Q: What does r2SCAN+rVV10 give for orthorhombic BaIn2Te2S2 in Cccm, no. 66 (300 K)?
A: The 100 × F_cubic/F_harmonic at classical thermal displacements is 20, the four-phonon scattering as a percentage of all scattering of heat-carrying phonons is 13 and the off-diagonal contribution to lattice thermal conductivity in percent is 7.

Q: What does DFT (r2SCAN) give for orthorhombic Ta2Pd3S8 in Pbam, no. 55 (300 K)?
A: The 100 × F_cubic/F_harmonic at classical thermal displacements is 15, the four-phonon scattering as a percentage of all scattering of heat-carrying phonons is 5 and the off-diagonal contribution to lattice thermal conductivity in percent is 1.

Task: estimate the DFT (r2SCAN) result for monoclinic BaTh(PO4)2 in C2/c, no. 15 (600 K).
Answer: 100 × F_cubic/F_harmonic at classical thermal displacements 18, four-phonon scattering as a percentage of all scattering of heat-carrying phonons 20 and off-diagonal contribution to lattice thermal conductivity in percent 44

Q: What does DFT (r2SCAN) give for orthorhombic YMoB4 in Pbam, no. 55 (600 K)?
A: The 100 × F_cubic/F_harmonic at classical thermal displacements is 16, the four-phonon scattering as a percentage of all scattering of heat-carrying phonons is 3 and the off-diagonal contribution to lattice thermal conductivity in percent is 3.

Q: What does r2SCAN+U give for Bi2ZnMnO6 in R3 (at 300 K)?
A: The 100 × F_cubic/F_harmonic at classical thermal displacements is 15, the four-phonon scattering as a percentage of all scattering of heat-carrying phonons is 12 and the off-diagonal contribution to lattice thermal conductivity in percent is 17.

Q: What does r2SCAN+rVV10 give for Sr2Ca2SbAsO in I4mm (at 300 K)?
A: The 100 × F_cubic/F_harmonic at classical thermal displacements is 15, the four-phonon scattering as a percentage of all scattering of heat-carrying phonons is 12 and the off-diagonal contribution to lattice thermal conductivity in percent is 3.

Q: What does DFT (r2SCAN) give for β-PtO2 in Pnnm (at 300 K)?
A: The 100 × F_cubic/F_harmonic at classical thermal displacements is 12, the four-phonon scattering as a percentage of all scattering of heat-carrying phonons is 3 and the off-diagonal contribution to lattice thermal conductivity in percent is 0.00.

Q: What does r2SCAN+rVV10 give for rhombohedral Cd4TeS3 in R3m, no. 160 (300 K)?
A: The 100 × F_cubic/F_harmonic at classical thermal displacements is 24, the four-phonon scattering as a percentage of all scattering of heat-carrying phonons is 32 and the off-diagonal contribution to lattice thermal conductivity in percent is 3.

Task: estimate the r2SCAN+rVV10 result for Ca2CdAs2 in Cmc21 (at 300 K).
Answer: 100 × F_cubic/F_harmonic at classical thermal displacements 19, four-phonon scattering as a percentage of all scattering of heat-carrying phonons 5 and off-diagonal contribution to lattice thermal conductivity in percent 8

Q: What does DFT (r2SCAN) give for tetragonal AgMn2InS4 in I-42m, no. 121 (300 K)?
A: The 100 × F_cubic/F_harmonic at classical thermal displacements is 24, the four-phonon scattering as a percentage of all scattering of heat-carrying phonons is 31 and the off-diagonal contribution to lattice thermal conductivity in percent is 5.

Q: What does DFT (r2SCAN) give for orthorhombic zirconium(IV) nitride (600 K)?
A: The 100 × F_cubic/F_harmonic at classical thermal displacements is 18, the four-phonon scattering as a percentage of all scattering of heat-carrying phonons is 13 and the off-diagonal contribution to lattice thermal conductivity in percent is 31.

Q: What does DFT (r2SCAN) give for Ba3MgIr2O9 in P-3m1 (at 300 K)?
A: The 100 × F_cubic/F_harmonic at classical thermal displacements is 16, the four-phonon scattering as a percentage of all scattering of heat-carrying phonons is 5 and the off-diagonal contribution to lattice thermal conductivity in percent is 4.

Q: What does DFT (r2SCAN) give for triclinic Ba3Al4O9 in P-1, no. 2 (600 K)?
A: The 100 × F_cubic/F_harmonic at classical thermal displacements is 22, the four-phonon scattering as a percentage of all scattering of heat-carrying phonons is 17 and the off-diagonal contribution to lattice thermal conductivity in percent is 36.

Q: What does DFT (r2SCAN) give for orthorhombic MgVO(AsO4) in P2_12_12_1, no. 19 (600 K)?
A: The 100 × F_cubic/F_harmonic at classical thermal displacements is 23, the four-phonon scattering as a percentage of all scattering of heat-carrying phonons is 29 and the off-diagonal contribution to lattice thermal conductivity in percent is 65.

Task: estimate the DFT (r2SCAN) result for hexagonal La3BeAlS7 in P6_3, no. 173 (600 K).
Answer: 100 × F_cubic/F_harmonic at classical thermal displacements 26, four-phonon scattering as a percentage of all scattering of heat-carrying phonons 9 and off-diagonal contribution to lattice thermal conductivity in percent 26

Task: estimate the DFT (r2SCAN) result for rhombohedral K3Tl3SnO8 in R-3m, no. 166 (300 K).
Answer: 100 × F_cubic/F_harmonic at classical thermal displacements 19, four-phonon scattering as a percentage of all scattering of heat-carrying phonons 6 and off-diagonal contribution to lattice thermal conductivity in percent 11

Q: What does r2SCAN+rVV10 give for orthorhombic samarium(III) bromide in Cmcm, no. 63 (600 K)?
A: The 100 × F_cubic/F_harmonic at classical thermal displacements is 25, the four-phonon scattering as a percentage of all scattering of heat-carrying phonons is 13 and the off-diagonal contribution to lattice thermal conductivity in percent is 13.

Task: estimate the r2SCAN+rVV10 result for monoclinic Sc2VTe4 in Cm, no. 8 (300 K).
Answer: 100 × F_cubic/F_harmonic at classical thermal displacements 19, four-phonon scattering as a percentage of all scattering of heat-carrying phonons 5 and off-diagonal contribution to lattice thermal conductivity in percent 2

Task: estimate the r2SCAN+rVV10 result for Al3AsTe3 in Cm (at 300 K).
Answer: 100 × F_cubic/F_harmonic at classical thermal displacements 17, four-phonon scattering as a percentage of all scattering of heat-carrying phonons 12 and off-diagonal contribution to lattice thermal conductivity in percent 0.00

Task: estimate the r2SCAN+rVV10 result for cubic Sr3BiN in Pm-3m, no. 221 (300 K).
Answer: 100 × F_cubic/F_harmonic at classical thermal displacements 15, four-phonon scattering as a percentage of all scattering of heat-carrying phonons 15 and off-diagonal contribution to lattice thermal conductivity in percent 7

Task: estimate the r2SCAN+rVV10 result for ScOBr in Pmmn (at 300 K).
Answer: 100 × F_cubic/F_harmonic at classical thermal displacements 15, four-phonon scattering as a percentage of all scattering of heat-carrying phonons 18 and off-diagonal contribution to lattice thermal conductivity in percent 3

Task: estimate the r2SCAN+U result for rhombohedral BaNi(SeO4)2 in R-3, no. 148 (600 K).
Answer: 100 × F_cubic/F_harmonic at classical thermal displacements 22, four-phonon scattering as a percentage of all scattering of heat-carrying phonons 17 and off-diagonal contribution to lattice thermal conductivity in percent 26

Task: estimate the DFT (r2SCAN) result for rhombohedral Ba6Lu2W3O18 in R-3m, no. 166 (300 K).
Answer: 100 × F_cubic/F_harmonic at classical thermal displacements 16, four-phonon scattering as a percentage of all scattering of heat-carrying phonons 11 and off-diagonal contribution to lattice thermal conductivity in percent 18

Q: What does DFT (r2SCAN) give for cubic aluminum nitride in Fm-3m, no. 225 (600 K)?
A: The 100 × F_cubic/F_harmonic at classical thermal displacements is 14, the four-phonon scattering as a percentage of all scattering of heat-carrying phonons is 12 and the off-diagonal contribution to lattice thermal conductivity in percent is 2.